DFT results

TlF3 (Pnma, No. 62) by DFT-r2SCAN → magnetic moment 0.00 μB/atom
weberite-type Na2Te2O7 by r2SCAN+rVV10 → magnetic moment 0.00 μB/atom
Bi2RhLi (Cmcm, No. 63) by DFT-r2SCAN → magnetic moment 0.00 μB/atom
Fe5YB2 (Immm, No. 71) by DFT-r2SCAN → magnetic moment 1.33 μB/atom